Q: What does r2SCAN meta-GGA give for Zn₃Ga₃Sn in P6₃/mmc?
A: The unscreened free-electron (Drude) plasma energy is 6.95 eV, the smallest eigenvalue of the unscreened plasma frequency tensor is 6.36 eV, the lowest plasmon energy is 13.21 eV, the negative of the ratio of the real to the imaginary part of the permittivity at 633 nm is 1.5, the fraction of incident sunlight absorbed by an opaque specimen is 16 % and the fraction of daylight transmitted by a 10-nm-thick film is 9 %.

Q: What does r2SCAN meta-GGA give for Zr2ON2 in P1?
A: The energy above hull (E_hull) is 0.0 meV atom⁻¹, the cohesive energy (E_coh) is 7.16 eV atom⁻¹ and the density is 5.76 g/cm³.

Q: What does r²SCAN+rVV10 give for BaSbI in Cmcm?
A: The calculated energy band gap is 0.00 eV.

Task: estimate the r2SCAN meta-GGA result for CaPdF₅ in C2/c.
Answer: cell volume per atom 15.4 Å³ per atom

Task: estimate the r²SCAN+rVV10 result for K₂Li₂ThTe₄ in C2/m.
Answer: formation energy per atom -1.37 eV atom⁻¹

Task: estimate the r2SCAN meta-GGA result for CaCuN in P4/mmm.
Answer: maximum ρλ over the transport axes 126 ×10⁻¹⁶ Ω m²

Task: estimate the r2SCAN meta-GGA result for BaFeN3 in C2/m.
Answer: net spin moment 0.00 Bohr magnetons per atom

Q: What does r2SCAN meta-GGA give for LiLaO₂ in P2₁/c?
A: The C44 is 41.0 GPa, the C55 is 53.0 GPa, the C66 is 60.6 GPa, the C15 is 28.0 GPa, the C25 is -7.7 GPa and the C35 is -6.6 GPa.